formula & symmetry & system & method & remark & result \\
\hline
Sc$_2$Ni$_2$Si$_3$ & Cmcm & neutral Sc vacancy (VSc), 4c site (0, 0.05, 0.25), under Sc-rich conditions & r²SCAN & - & defect formation enthalpy ΔH$_f$ 3.61 eV \\
elpasolite Rb$_2$KFeF$_6$ & - & (100) face, outermost layer KFeF$_4$, subsurface F, from the bulk band edges & r²SCAN+U & - & ionization potential (IP) 6.66 eV \\
Cu$_2$Ru$_3$O$_8$ & C2/m & (42$\bar{1}$) face, outermost layer Cu, subsurface Ru$_3$O$_8$ & r²SCAN & - & surface formation energy 1.10 J m⁻² \\
HfZrO$_4$ & Pc & defect pair of a Ga dopant on a Hf site and an interstitial H atom (Ga$_{\mathrm{Hf}}$–H$_{\mathrm{i}}$), ordered arrangement of the alloy atoms & r²SCAN & - & transition level ε(0/+) measured from the VBM -0.07 eV; transition level ε(2-/0) measured from the VBM 3.47 eV \\
In$_3$GaO$_6$ & R$\bar{3}$ & native In interstitial (In$_{\mathrm{i}}$) & HSE & further charges may be stable & transition level ε(2+/3+) measured from the VBM 2.79 eV; transition level ε(2+/3+) measured down from the CBM 0.21 eV; transition level ε(+/2+) measured from the VBM 2.90 eV; transition level ε(+/2+) measured down from the CBM 0.09 eV; transition level ε(0/+) measured from the VBM 2.97 eV; transition level ε(0/+) measured down from the CBM 0.02 eV \\
beta-PbO & Pbcm & F dopant on an O site (FO) & DD-RSH-CAM & further charges may be stable & transition level ε(-/+) measured from the VBM 3.35 eV; transition level ε(-/+) measured down from the CBM 0.03 eV \\
Ga$_2$SeS & P$\bar{3}$m1 & (0001) face, outermost layer S, subsurface Ga & r²SCAN+rVV10 & - & surface formation energy 0.13 J m⁻² \\
NaMgH3 & Pnma & neutral Mg vacancy, Mg-rich & r²SCAN & - & ΔM$_{net}$ 0.0 μB \\
Ca6Sb2AsP & P21/c & interstitial H & r²SCAN+rVV10 with HSE06 band edges & - & transition level ε(-/+) measured from the VBM 0.54 eV; transition level ε(-/+) measured down from the CBM 1.15 eV \\
CoFe$_2$Se$_4$ & C2/m & dilute solid solution of copper & r²SCAN & it replaces Co & E$_{sol}$ at the solubility limit 0.51 eV; volume change ΔV 2.1 Å³ per solute atom \\
HgZnS$_2$ & Pmc2$_1$ & (100) face, outermost layer HgS, subsurface ZnS, from the bulk band edges & HSE & - & ionization potential (IP) 6.16 eV \\
Sr$_2$YSbO$_6$ & P2$_1$/c & hole self-trapping & r²SCAN & - & trapping energy E$_{trap}$ 0.66 eV; level energy relative to the VBM (E − E$_{VBM}$) 1.90 eV; lattice distortion energy 1.24 eV \\
Y$_3$TaO$_7$ & C222$_1$ & - & r²SCAN & - & energy above the ground-state hull 0.0 meV per atom; cohesive energy 7.37 eV/atom; calculated density 6.35 g cm⁻³; E$_{form}$ (SOC) -3.715 eV/atom \\
Mg$_2$Cd$_3$TeS$_4$ & I$\bar{4}$m2 & (001) face, outermost layer half a plane of Te, subsurface Cd & r²SCAN+rVV10 & - & filled surface-state level above E$_v$ 0.49 eV; average surface stress (f$_{xx}$ + f$_{yy}$)/2 (positive in tension) 1.2 N/m \\
InGeO$_3$ & P$\bar{3}$1m & F dopant on an O site (FO) & HSE & further charges may be stable & transition level ε(0/+) measured from the VBM 2.69 eV; transition level ε(0/+) measured down from the CBM 0.05 eV \\
AgZnPO$_4$ & P2$_1$ & native Zn interstitial (Zn$_{\mathrm{i}}$) & HSE & further charges may be stable & transition level ε(0/2+) measured from the VBM 2.66 eV; transition level ε(0/2+) measured down from the CBM 1.23 eV \\